First-principles data

Mg6InGa [P4/mmm] was studied in DFT-r2SCAN, where its In 5s projected DOS at the Fermi level (states/eV per In atom) equals 0.061, its In 5p projected DOS at the Fermi level (states/eV per In atom) equals 0.65, its Ga 4s projected DOS at the Fermi level (states/eV per Ga atom) equals 0.053 and its Ga 4p projected DOS at the Fermi level (states/eV per Ga atom) equals 0.66. Within DFT-r2SCAN, CaMgAu [No. 129] is found to have a Mg–Au nearest-neighbor distance of 2.79 Å and a Ca–Au nearest-neighbor distance of 3.16 Å. schuetteite (Hg₃O₂(SO₄)) [No. 152] was studied in r²SCAN+rVV10, where its m_n* parallel to the (001) plane equals 0.32 m0 and its conduction-band effective mass along c equals 0.47 m0. Within DFT-r2SCAN, Ca₄Cu₅Ge₃ [No. 8] is found to have a Bader volume averaged over Ca sites of 13.6 Å3, a Bader volume averaged over Cu sites of 19.6 Å3 and a Bader volume averaged over Ge sites of 24.6 Å3. Ce(NH3)3Cl3 [P-1] was studied in r²SCAN+rVV10 shifted to the HSE06 gap, where its lowest photon energy with direct absorption coefficient α_dir ≥ 1 μm⁻¹ equals 6.34 eV, its calculated absorption threshold measured from the band-gap energy equals 1.57 eV, its lowest photon energy with direct absorption coefficient α_dir ≥ 10 μm⁻¹ equals 8.69 eV, its direct absorption coefficient at 589 nm equals 0.00 per μm and its photovoltaic efficiency limit of a 0.5 μm film from direct optical transitions equals 0.0 %. Within r²SCAN+rVV10, InSnS₂Br [No. 11] is found to have a Bader volume averaged over In sites of 17.1 Å3, a Bader volume averaged over Sn sites of 28.1 Å3, a Bader volume averaged over S sites of 27.7 Å3 and a Bader volume averaged over Br sites of 37.9 Å3. TaWIr₂ [No. 47] was studied in DFT-r2SCAN, where its formation energy from the elements equals -0.47 eV per atom. Ti₁₀Sn₃Sb₃ [No. 189] was studied in DFT-r2SCAN, where its electron occupation of the 3d subshell per titanium atom equals 3.0, its centre of gravity of the occupied Ti 3d states with respect to the Fermi energy equals -1.49 eV, its electron occupation of the 5s subshell per tin atom equals 1.4, its centre of gravity of the occupied Sn 5s states with respect to the Fermi energy equals -8.15 eV, its electron occupation of the 5p subshell per tin atom equals 3.2 and its centre of gravity of the occupied Sn 5p states with respect to the Fermi energy equals -3.09 eV. Within DFT-r2SCAN, K₂TcF₆ [No. 164] is found to have a Pugh ratio (K/G) of 2.02, a speed of sound (longitudinal) of 3.90 km s⁻¹, a transverse sound velocity of 2.13 km s⁻¹, a Debye velocity of 2.38 km s⁻¹, a Debye temperature of 288 K and a minimum lattice thermal conductivity of 0.75 W/mK. Ni₆Cu₅As [No. 71] was studied in DFT-r2SCAN, where its Ni 3d projected DOS at the Fermi level (states/eV per Ni atom) equals 0.55, its Cu 3d projected DOS at the Fermi level (states/eV per Cu atom) equals 0.16, its As 4s projected DOS at the Fermi level (states/eV per As atom) equals 0.052 and its As 4p projected DOS at the Fermi level (states/eV per As atom) equals 0.25. Ce₅AcN₆ [No. 12] was studied in DFT-r2SCAN, where its Ce–N nearest-neighbor distance equals 2.43 Å and its Ac–N nearest-neighbor distance equals 2.71 Å. TiTa₅W₂ [No. 139] was studied in DFT-r2SCAN, where its elastic constant C11 equals 288 GPa, its elastic constant C12 equals 186 GPa, its elastic constant C13 equals 164 GPa, its elastic constant C33 equals 276 GPa, its elastic constant C44 equals 51.2 GPa and its elastic constant C66 equals 59.5 GPa. BiPd6O8 [Fm-3m] was studied in DFT-r2SCAN, where its atomic volume equals 14.9 Å^3/atom. Within DFT-r2SCAN, Li₃Pd₂Sn [No. 70] is found to have a real permittivity ε′ at 633 nm of -7.7 and an ε_2 at 633 nm of 14. La₂CuMnS₅ [No. 36] was studied in DFT-r2SCAN, where its electron occupation of the 5d subshell per lanthanum atom equals 1.8, its electron occupation of the 4f subshell per lanthanum atom equals 0.2, its centre of gravity of the occupied La 4f states with respect to the Fermi energy equals -2.14 eV, its electron occupation of the 3d subshell per copper atom equals 9.6, its centre of gravity of the occupied Cu 3d states with respect to the Fermi energy equals -2.23 eV and its electron occupation of the 3d subshell per manganese atom equals 5.3. Ca₃Mg₂Sb₄ [No. 12] was studied in r²SCAN+rVV10, where its real permittivity ε′ at 633 nm equals 14 and its ε_2 at 633 nm equals 4.2.